According to DFT (r2SCAN), the (001) surface of Sc2Mg2Pt3 (I4/mmm) has a surface energy of 0.8 J/m².

According to GW (G0W0@r²SCAN), orthorhombic AlCl8Nb (Cmcm) (start: r²SCAN) has a theoretical band gap of 4.8 eV.

According to DFT (r2SCAN), triclinic Hf3La2Mo11O144Y68 (P1) has a Debye mean of the sound speeds of 3.94 km/s, a highest sound speed in any direction of 6.99 km/s, a lowest sound speed in any direction of 3.08 km/s, an acoustic impedance of a polycrystal of 36.7 MRayl and a least lattice thermal conductivity at 300 K by Cahill's model of 1.12 W/(m K).

According to DFT (PBEsol), orthorhombic CuRbSe (Pnma) has a shear modulus of 11 GPa and a Young's modulus of 29 GPa.